According to r2SCAN+rVV10, Y$_4$AsTe$_2$S [P2/m, No. 10] (remark: metallic, and in good metals electrons carry most of the heat) has a bulk-to-shear modulus ratio of 1.63, a longitudinal wave velocity of 4.93 km s⁻¹, a speed of sound (transverse waves) of 2.86 km s⁻¹, a v$_m$ of 3.18 km s⁻¹, a Debye temperature T$_D$ of 320 K and a κ$_{ph}$,min of 0.68 W/m-K.
At the DFT-r2SCAN level, PdSrP$_2$O$_7$ [Imma, No. 74] shows a bulk-to-shear modulus ratio of 2.22, a longitudinal wave velocity of 5.23 km s⁻¹, a speed of sound (transverse waves) of 2.78 km s⁻¹, a v$_m$ of 3.10 km s⁻¹, a Debye temperature T$_D$ of 387 K and a κ$_{ph}$,min of 1.1 W/m-K.